* clean (111) facet of Cu, reaction HfCl4 → HfCl3* + Cl* at a full inhibitor layer of diethyl disulfide (bound by Et2S2 → 2 C2H5S*; 2.7 per nm²), 1.48 nm² surface unit cell: r²SCAN+rVV10 (remark: an unconfirmed saddle; the inhibitors move aside, over an unknown barrier) interatomic distance between the reacting hafnium and chlorine atoms at the transition state 4.08 Å, interatomic distance between the reacting chlorine and copper atoms at the transition state 3.45 Å